crystal	symmetry	theory	calculated absorption onset relative to the band gap [eV]	threshold energy for direct absorption of 10 per micrometer [eV]	direct-transition absorption coefficient α(589 nm) [per μm]	photovoltaic efficiency limit of a 0.5 μm film from direct optical transitions [%]
RbLi₂PSe₄	I4̄2m	r2SCAN+rVV10 shifted to the HSE06 gap	0.91	4.07	0.00	3.2
Ba₃Ac₂UAs₆	C2/m	r2SCAN+rVV10 shifted to the HSE06 gap	0.09	1.51	39	29.2